Ba2La2O5 in P21/c, (100) surface; r²SCAN; surface energy γ: 0.88 J m⁻²